Calculated properties

When CoRh4PtNi2 [Cm] is calculated with HSE06 hybrid DFT (remark: doubtful: it includes the strain energy of another functional's geometry), the energy of mixing from Co5PtNi2 and Rh5PtNi2 in the Cm structure is -40.00 meV/atom.